DFT results

## MgCd2Zn2S5 [Cm], (010) surface, 5.9 Å film
HSE06 hybrid DFT results
surface energy: 0.49 J/m²

## RbKMg2Bi2 [P4mm]
mBEEF results
calculated band gap E$_g$: 0.69 eV

## Ga$_4$O$_7$Sr [Pmn2$_1$], neutral gallium monovacancy (site 1 of 2), 48-atom simulation cell
PBEsol0 results
remark: doubtful
calculated maximum gap around the Fermi energy: 3.381 eV

## F$_6$ScV [Fm$\bar{3}$m], neutral vanadium monovacancy, 32-atom simulation cell
r2SCAN meta-GGA results
total magnetic moment per cell: 3.001 Bohr magnetons
maximum local spin moment: 0.921 Bohr magnetons